First-principles data

With RPBE, we obtain for the MnP-type NiSi (110) twin boundary with Ru in place of Si (1.47 solute atoms per nm²) (remark: not checked against measurements) a minimum E<sub>seg</sub> with respect to an equivalent bulk NiSi site (negative if bound) of -1.14 eV.